With r²SCAN+rVV10, we obtain for C₅H₆CdCl₃N₃O₂ (space group C2/c) a VB1–VB2 splitting of 0.01 eV.
With DFT (r2SCAN), we obtain for Nb₆Ta₃Ti (space group P2₁/m) a cell volume per atom of 18 Å³ per atom.
Calculations on PaBa₂Tl₃O₆ (space group C2/m) with r²SCAN + spin-orbit coupling yield a spin splitting ΔE_VB of 0.00 meV, a VB spin-splitting coefficient α of 0.00 eV Å, a CB spin splitting of 0.00 meV and a conduction-band spin-splitting coefficient α of 0.00 eV Å.
With r²SCAN+rVV10, we obtain for TiTeS (space group P3m1) an interband ε_2 at 0.5 eV of 3.7, an interband ε_2 at 0.75 eV of 28, an interband ε_2 at 1 eV of 29, an interband ε_2 at 1.25 eV of 28, an interband ε_2 at 1.5 eV of 11 and an interband ε_2 at 2 eV of 8.9.